DFT results

Zr₄GaSiC₂ (P6̄m2) by DFT-r2SCAN => calculated density 6.080 g/cc, average nearest-neighbor distance 2.456 Å, lattice parameter a 3.333 Å, c-axis lattice parameter 13.82 Å, average nearest-neighbor distance at the 12-coordinate Si site 3.092 Å
ScTi₃Bi₂P₂ (P3m1) by DFT-r2SCAN => calculated density 7.051 g/cc, average nearest-neighbor distance 2.594 Å, lattice parameter a 3.713 Å, c-axis lattice parameter 13.18 Å, average nearest-neighbor distance at the 3-coordinate Sc site 2.587 Å
Tl₃PoF (Pm3̄m) by DFT-r2SCAN => calculated density 9.304 g/cc, average nearest-neighbor distance 2.877 Å, lattice parameter a 5.315 Å, average nearest-neighbor distance at the 2-coordinate Tl site 2.657 Å
HfTiMn₃Ge₄ (Fmm2) by DFT-PBEsol => calculated density 8.743 g/cc, average nearest-neighbor distance 2.504 Å, lattice parameter a 5.017 Å, b-axis lattice constant 8.681 Å, c-axis lattice parameter 11.89 Å, average nearest-neighbor distance at the 15-coordinate Ti site 2.931 Å
Hf3TiP4 (P3m1) by DFT-r2SCAN => calculated density 8.480 g/cc, average nearest-neighbor distance 2.548 Å, lattice parameter a 3.626 Å, c-axis lattice parameter 12.17 Å, average nearest-neighbor distance at the 6-coordinate Ti site 2.529 Å
MgZnHg₂SeTe₃ (Amm2) by DFT-HSE06 => calculated density 6.278 g/cc, average nearest-neighbor distance 2.666 Å, lattice parameter a 8.904 Å, b-axis lattice constant 8.958 Å, c-axis lattice parameter 12.64 Å
Pb₂Hg₂S₃Se (R3m) by DFT-PBEsol => calculated density 8.744 g/cc, average nearest-neighbor distance 2.818 Å, lattice parameter a 4.082 Å, c-axis lattice parameter 39.11 Å, average nearest-neighbor distance at the 6-coordinate Hg site 2.791 Å
ScGaAl₂N₄ (Cm) by DFT-HSE06 => calculated density 4.035 g/cc, average nearest-neighbor distance 1.924 Å, lattice parameter a 10.18 Å, b-axis lattice constant 6.488 Å, c-axis lattice parameter 7.566 Å, angle between the a and c axes of the conventional cell 132.2 °